ZnTiSb₂O₆ [P1]
functional: r2SCAN
E_f: -1.96 eV per atom

Rb₂InTiI₆ [P1̄]
functional: r2SCAN+U+rVV10
shortest Ti–I distance: 2.81 angstrom
shortest In–I distance: 3.30 angstrom
shortest Rb–I distance: 3.69 angstrom

Ag₆MnGeS₈ [F4̄3m]
functional: r2SCAN
EFG tensor eigenvalue V_zz for Ag: 5.46 ×10²¹ V/m²
EFG asymmetry (Ag): 0.27
EFG tensor eigenvalue V_zz for Mn: 0.00 ×10²¹ V/m²
EFG tensor eigenvalue V_zz for Ge: 0.00 ×10²¹ V/m²

In2Sb [P-3m1]
functional: r2SCAN+rVV10
K_0: 42 GPa

PuGa3 [P63/mmc]
functional: r2SCAN
EFG tensor eigenvalue V_zz for Ga: -2.32 ×10²¹ V/m²
EFG asymmetry (Ga): 0.04
magnitude of e²qQ/h at the Ga site: 9.59 MHz
highest nuclear quadrupole resonance frequency of gallium: 4.80 MHz

Cu5Ag [P4/mmm]
functional: r2SCAN
K_0: 149 GPa

AgAu5Zn [P4/mmm]
functional: r2SCAN
real dielectric function ε_1(633 nm): -18
imaginary dielectric function ε_2(633 nm): 4.5

IrVO₅ [C2/c]
functional: r2SCAN
Ir 5d partial density of states at the Fermi level per eV per Ir atom: 0.34
V 3d partial density of states at the Fermi level per eV per V atom: 0.031
O 2p partial density of states at the Fermi level per eV per O atom: 0.077